DFT results

We ran DFT-LDA on yttrium- and vanadium-doped TiO2 anatase (1 Y and 1 V in place of titanium in 8 formula units) (lowest arrangement found, stress-free, space group Cmm2, the ideal anatase cell's axes a ≤ b) (remark: the same calculation in r2SCAN+rVV10 missed its lab check; functionals give different space groups; the cell is polar, so this may be a frozen ferroelectric's response) and found that its soft-mode share of the ionic permittivity along b is 0.35.